Computed values

At the DFT (PBEsol) level, Lu2MgOs (space group P4/mmm) shows an atomic volume of 22.0 Å³ per atom. At the r2SCAN+rVV10 level, Cs2HgCdBr6 (space group P-3m1) shows a crystallographic density D_x of 5.18 g/cm³, a decomposition energy ΔE_d (compound minus competing phases) of 6 meV per atom and a cohesive energy of 2.59 eV atom⁻¹. At the r2SCAN+rVV10 level, SiPCl (space group P-3m1) shows a crystallographic density D_x of 2.35 g/cm³, a decomposition energy ΔE_d (compound minus competing phases) of 12 meV per atom and a cohesive energy of 3.94 eV atom⁻¹. According to hybrid DFT (HSE06), double perovskite cesium sodium yttrium fluoride has an enthalpy of formation of -3.46 eV atom⁻¹. According to DFT (r2SCAN), NiNbB (space group Cmcm) has a minimum over directions of the r2SCAN phonon-limited resistivity ρ at 300 K of 19.44 μΩ cm, a ratio of the largest to the smallest principal resistivity calculated with r2SCAN of 3.42, a r2SCAN electron-phonon resistivity at 77 K in the Ziman approximation of 3.54 μΩ cm, a r2SCAN phonon-limited TCR at 300 K of 0.389 % per K, a Drude mean free time of electrons at 300 K from the r2SCAN functional of 15.3 fs and a ħω_p (r²SCAN) of 3.41 eV. According to DFT (r2SCAN), BaPtF6 (barium hexafluoroplatinate) (space group R-3) has an enthalpy of formation of -2.68 eV atom⁻¹. At the DFT (r2SCAN) level, NiMgSb (space group Pnma) shows a fraction of incident solar radiation absorbed by a flat surface of 51 %, a localized surface plasmon resonance quality factor −ε_1/ε_2 at 633 nm of 0.00, a reflectivity R(λ = 633 nm) of 34 %, a visible light transmittance of a film 10 nm thick of 42 %, a reflectance difference between polarizations at 633 nm of 4 points and an a* − b* of 12. According to r2SCAN, from the optical spectrum, SnInAu2Li4 (space group P-4m2) has a conduction-electron plasma energy of 6.36 eV. At the anisotropic Eliashberg theory in PBEsol level, Zr2Be (space group I4/mcm) shows a critical temperature within the anisotropic Migdal–Eliashberg formalism of 8.6 K. According to DFT (r2SCAN), Rh2Ba6As (space group P-31m) has a largest atomic magnetic moment of 0.05 μB, a saturation magnetic polarisation J_s of 0.03 T and an absolute spin polarisation at the Fermi level of 4 %. At the r2SCAN+rVV10 level, PbF2 (space group Fm-3m) shows a mean refractive index change per unit pressure of 4.02 10⁻³ per GPa, a largest stress-optical coefficient of 9.5 per TPa, a maximum acousto-optic figure of merit M_2 for longitudinal waves of 2.30 10⁻¹⁵ s³/kg and a maximum n⁷p²/(ρv) for Brillouin scattering of 58.0 10⁻⁹ m² s/kg. According to DFT (PBE), ZrAsS (space group P4/nmm) (wavelength: 633, thickness: 10) has a chroma C* of 1, a fraction of incident solar radiation absorbed by a flat surface of 48 %, a luminous transmittance T_lum at a film thickness of 10 nm of 32 % and a width of the hyperbolic energy window of 0.58 eV. According to r2SCAN+rVV10, AlHgS2 (space group P-1) has an enthalpy of formation of -0.80 eV atom⁻¹. At the DFT (r2SCAN) level, PaLaO4 (space group I41/amd) (remark: without LO-TO splitting) shows a highest Γ-point phonon frequency of 624 cm-1. At the Boltzmann equation in PET-MAD, on a structure that the potential relaxed and DFT didn't level, CaBeAsF (space group R-3m) (temperature: 300) shows a MLIP-BTE fraction of phonon thermal conductivity arising from intermode tunneling at 300 K of 1 %, a four-phonon scattering fraction for heat-carrying phonons at 300 K (BTE, MLIP) of 9 % and a phonon MFP at 50% of cumulative κ_L at 300 K from the Boltzmann transport equation with an MLIP of 24.3 nm. According to r2SCAN, for the best-conducting or the mean polarisation, Pt3Mg2Li4Ge3 (space group P3m1) has a lowest plasmon energy for the electric field along the most conductive direction or averaged over directions of 2.40 eV. According to DFT (PBEsol), Na3YB2O6 (space group P212121) has a mean linear thermal expansion coefficient at 300 K (full QHA, PBEsol) of 9.0 ×10⁻⁶ K⁻¹ and a proportion of the positive thermal expansion contribution cancelled by negative-Grüneisen phonons at 300 K in PBEsol of 23 %. At the HSE06+D3 level, In2LaI5 (space group Amm2) shows a net magnetization of 0.00 μ_B/atom. At the r2SCAN, averaged at 300 K level, SnIBr (space group Pnma) shows an average effective mass of holes of 0.87 m₀. At the DFT (r2SCAN) level, RuCoSrAs2 (space group I-4m2) shows an enthalpy of formation of -0.67 eV atom⁻¹. At the DFT (r2SCAN) level, PtCo2CaO6 (space group Cmcm) shows a net magnetization of 0.00 μ_B/atom. At the DD-RSH-CAM with spin-orbit coupling level, Cd4KP3 (space group R-3m) shows a calculated band gap of 0.64 eV. At the hybrid DFT (HSE06) level, Ga2PbBr8 (space group C2/m) shows a calculated band gap of 4.02 eV. At the r2SCAN, from the Fermi surface level, ordered Ba0.5Sr0.5 (space group Pm-3m) shows an average plasma frequency ω_p of 2.31 eV.